With DD-PBE0 on HSE06 geometries, we obtain for F on N's site next to Mn on Ga's site in wurtzite GaN in P63mc (charge +1, spin 5/2, about Cs symmetry, nucleus: Ga with 4 N at 1.91 to 1.97 Å, 3.2 Å from the atom with the most spin, mean of 2 alike) a ⁶⁹Ga nuclear quadrupole coupling eQV_zz/h of 9.09 MHz and a spin-up minus spin-down electron count in the atom's Voronoi cell of 0.009 electrons.